Calculated properties

r2SCAN+U gives MnKRb2O4 (Imm2) an avg. Bader charge (Rb) of 0.85 e, an avg. Bader charge (K) of 0.86 e, an avg. Bader charge (Mn) of 1.94 e and an avg. Bader charge (O) of -1.13 e.
hybrid DFT (HSE06) predicts that CaIrSiO6 (P-31c) has a theoretical smallest direct band-gap energy E_g,dir of 1.79 eV.
r2SCAN+rVV10 gives BiNaCs (P-1) an avg. Bader charge (Cs) of 0.65 e, an avg. Bader charge (Na) of 0.78 e and an avg. Bader charge (Bi) of -1.42 e.
DFT (r2SCAN) predicts that Zr4Hf (Imma) has a Hf-site V_zz of 7.81 ×10²¹ V/m², a (V_xx − V_yy)/V_zz at the Hf site of 0.47, a Hf quadrupolar coupling magnitude of 637 MHz and a highest Hf NQR frequency of 133 MHz.
DFT (r2SCAN) gives ZnAuPdTi (F-43m) a R(450 nm) of 41 %, a R(550 nm) of 47 %, a R(633 nm) of 45 % and a R(650 nm) of 46 %.
r2SCAN+U+rVV10 gives K2MoBr6 (I4/m) a valence-band hole effective mass within the ab plane of 4.0 m₀ and a hole effective mass along c of 1.6 m₀.
DFT (r2SCAN) gives Na2C2O4 (P21/c) a 44 component of the elastic stiffness tensor in Voigt notation of 22.2 GPa, a 55 component of the elastic stiffness tensor in Voigt notation of 17.0 GPa, a 66 component of the elastic stiffness tensor in Voigt notation of 17.5 GPa, a 15 component of the elastic stiffness tensor in Voigt notation of 2.3 GPa, a 25 component of the elastic stiffness tensor in Voigt notation of 2.9 GPa and a 35 component of the elastic stiffness tensor in Voigt notation of 14.5 GPa.
DFT (r2SCAN) gives Sc2HfPt2 (P4/mbm) an orbital-resolved DOS at E_F for Sc 3d (eV⁻¹ per Sc atom) of 0.92, an orbital-resolved DOS at E_F for Hf 5d (eV⁻¹ per Hf atom) of 1.36 and an orbital-resolved DOS at E_F for Pt 5d (eV⁻¹ per Pt atom) of 0.17.
DFT (r2SCAN) gives SnIn2Pt3Y3 (Amm2) a ⟨ε_2^inter⟩ (800–2500 nm) of 18.
DFT (r2SCAN) predicts that PbFCl-type LaSF has a S quadrupolar coupling magnitude of 4.00 MHz, a highest S NQR frequency of 2.00 MHz, a F-site V_zz of 0.99 ×10²¹ V/m² and a (V_xx − V_yy)/V_zz at the F site of 0.00.
r2SCAN+rVV10 gives CdK2Sb2 (C2/m) a formation energy of -0.5 eV/atom.
DFT (r2SCAN) predicts that ZnRh4Ca2Ge3 (P-4m2) has a formation energy of -0.8 eV/atom.